| Formula | Space group | Case | Method | Remark | Density of states within about 0.2 eV of the Fermi level [states/eV per atom] |
|---|---|---|---|---|---|
| SrMgPdAg | R3m, rhombohedral | (11-20)-oriented surface, 9.2 Å thin film | PBEsol | doubtful | 0.464 |